DFT results

Q: What does r2SCAN meta-GGA give for a Si vacancy with added H near the interface of Si₄O₅N₂ on Si(001) (3.4 Å deep in Si, measured from interface 1) (remark: one site in one model; a nearby site is lower; a lower state of another sort isn't counted; not checked against measurements)?
A: The H binding energy referenced to an interstitial site 5.5 Å inside the Si (Fermi energy at the CBM of Si, positive if favorable) is 2.31 eV.